DFT results

ordered FeAl0.75Ga0.25Ge (space group I4mm) / r²SCAN / energy of formation -0.04 eV per atom
ZrVN2 (space group P-6) / PET-MAD-S 1.6 (machine-learned potential) / energy of formation -1.35 eV per atom
CaScTeSe (space group R3m) / r²SCAN / energy of formation -1.79 eV per atom
B2Al2NAs2P (space group P1) / HSE / energy of formation -0.34 eV per atom
Cu2PtLiTi8 (space group C2/m) / MACE-MPA-0 (machine-learned potential) / energy of formation -0.20 eV per atom
Ni2AgMo (space group I-4m2) / BEEF-vdW / energy of formation 0.38 eV per atom
KTlO2 (space group P63/mmc) / GGA-PBEsol / energy of formation -1.10 eV per atom
Pt7Co (space group I4/mmm) / r²SCAN / energy of formation -0.09 eV per atom
Hg2Zn4Se4TeS (space group Cm) / r²SCAN / energy of formation -0.57 eV per atom
InTl3K2Br6 (space group C2) / r²SCAN / energy of formation -1.36 eV per atom
NiFeP (space group P4/nmm) / RPA@PBEsol (remark: doubtful: it includes the strain energy of another functional's geometry) / energy of formation -0.32 eV per atom
AlPtS2 (space group R-3m) / SCAN (remark: doubtful: it includes the strain energy of another functional's geometry) / energy of formation -0.66 eV per atom
Ba2SiO4 (space group I4/mmm) / WC (remark: doubtful: it includes the strain energy of another functional's geometry) / energy of formation -2.77 eV per atom [expt.: Ba2SiO4 (Pnma): formation enthalpy -2287.8 kJ/mol (298 K)]
AgMoFr2Cl6 (space group Fm-3m) / HSE / energy of formation -1.45 eV per atom
Sc2HfCu (space group P4/mmm) / LDA / energy of formation -0.11 eV per atom
ordered W0.4Mo0.6C (space group P-6m2) / GGA-PBEsol / energy of formation -0.23 eV per atom
Sc3SbSe2Te4 (space group R3m) / r²SCAN+rVV10 (remark: doubtful: it includes the strain energy of another functional's geometry) / energy of formation -1.23 eV per atom
InGa2Al2N5 (space group I-4m2) / BLYP+D3(BJ) (remark: doubtful: it includes the strain energy of another functional's geometry) / energy of formation -1.04 eV per atom
La2Cd2Sb2N (space group I4/mmm) / r²SCAN / energy of formation -0.80 eV per atom
HgSnCd2S2Te2 (space group Cm) / PET-OMat-S (machine-learned potential) / energy of formation -0.31 eV per atom
Ba4PBiO (space group I4mm) / HSE / energy of formation -1.59 eV per atom
Mg3HgO4 (space group C2/m) / MACE-MPA-0 (machine-learned potential) / energy of formation -2.10 eV per atom
PtZnScMg (space group P4mm) / GGA-PBEsol / energy of formation -0.66 eV per atom
ZnHg3Se2Te2 (space group Cmm2) / GGA-PBEsol / energy of formation -0.25 eV per atom
CdCsP (space group P63/mmc) / LDA / energy of formation -0.37 eV per atom
ordered Cd0.25Hg0.75S0.75Te0.25 (space group Pmn21) / r²SCAN+SOC / energy of formation -0.36 eV per atom
ordered AlAs0.5P0.25Sb0.25 (space group I-4) / GGA-PBEsol / energy of formation -0.37 eV per atom
Ti2VSiC4 (space group P3m1) / r²SCAN / energy of formation -0.22 eV per atom
In3Se (space group R-3m) / PBEsol+D3(BJ) (remark: doubtful: it includes the strain energy of another functional's geometry) / energy of formation -0.16 eV per atom
Y4C2SbP (space group P-6m2) / GGA-PBEsol / energy of formation -0.76 eV per atom
Al3GaN3As (space group Amm2) / PET-OMat-S (machine-learned potential) / energy of formation -0.69 eV per atom
ZrSc4N4 (space group I4/m) / OFR2 (remark: doubtful: it includes the strain energy of another functional's geometry) / energy of formation -1.91 eV per atom